{"formula": "O₄SiZn₂", "sg": "R3̄, No. 148", "case": "gold dopant on a zinc site (Au_Zn) (site 1 of 2), 1/12 substitution", "xc": "rMGGAC", "net spin moment of the cell [μB]": 1.002, "largest spin moment on one atom [μB]": 0.527}
{"formula": "Cs2RbFeF6", "sg": "Fm-3m", "case": "neutral Li interstitial, 30-atom cell", "xc": "vdW-DF2", "net spin moment of the cell [μB]": 14, "largest spin moment on one atom [μB]": 4.050}
{"formula": "Si2N2O", "sg": "Cmc21", "case": "Na substituting for Si, 1 in 12", "xc": "DFT-PBEsol", "net spin moment of the cell [μB]": 3, "largest spin moment on one atom [μB]": 0.556}
{"formula": "Al₇Cr", "sg": "Fm3̄m, No. 225", "case": "neutral aluminum-site vacancy (V_Al) (next to 10 Al and 2 Cr), 32-atom simulation cell", "xc": "DFT-r2SCAN", "remark": "doubtful", "net spin moment of the cell [μB]": 13.93}
{"formula": "ScInGaN3", "sg": "P-3m1", "case": "Ti substituting for Sc, 1 in 8", "xc": "DFT-r2SCAN", "remark": "doubtful: the moment doesn't fit the electron count, so bands are partly filled on this k-mesh", "net spin moment of the cell [μB]": 0.812, "largest spin moment on one atom [μB]": 0.528}
{"formula": "Cu₂GeTe₃", "sg": "Cm, No. 8", "case": "cobalt dopant on a copper site (Co_Cu), 1/10 substitution", "xc": "HSEsol", "net spin moment of the cell [μB]": 1.998, "largest spin moment on one atom [μB]": 2.013}
{"formula": "triclinic La₂O₉W₂", "case": "praseodymium dopant on a lanthanum site (Pr_La) (site 1 of 2), 1/4 substitution", "xc": "DFT-PBEsol", "remark": "doubtful", "net spin moment of the cell [μB]": 2, "largest spin moment on one atom [μB]": 1.901}
{"formula": "Ca₃Lu₄O₉", "sg": "R3, No. 146", "case": "neutral lutetium self-interstitial (Luᵢ), 32-atom simulation cell", "xc": "DFT-PBEsol", "remark": "doubtful", "net spin moment of the cell [μB]": 0.125, "largest spin moment on one atom [μB]": 0.019}
{"formula": "Cd3Zn2Se4Te", "sg": "R3m", "case": "neutral Zn vacancy (next to 4 Se), 40-atom cell", "xc": "DFT (LDA)", "remark": "doubtful: the moment doesn't fit the electron count, so bands are partly filled on this k-mesh", "net spin moment of the cell [μB]": 0.685, "largest spin moment on one atom [μB]": 0.107}
{"formula": "spinel GeNi₂O₄", "case": "vanadium dopant on a germanium site, 1/4 substitution", "xc": "PBEsol+U", "net spin moment of the cell [μB]": 17, "largest spin moment on one atom [μB]": 1.791}
{"formula": "orthorhombic Se₂Si", "sg": "Ibam, No. 72", "case": "manganese dopant on a silicon site (Mn_Si), 1/12 substitution", "xc": "BEEF-vdW", "remark": "doubtful: it relaxed to a cell whose proportions differ from the given one's by over 8%", "net spin moment of the cell [μB]": 3.001, "largest spin moment on one atom [μB]": 3.029}
{"formula": "CrS₆Sc₃", "sg": "R3̄, No. 148", "case": "bromine dopant on a sulfur site (Br_S), with 16.7% bromine", "xc": "DFT (LDA)", "net spin moment of the cell [μB]": 4, "largest spin moment on one atom [μB]": 3.824}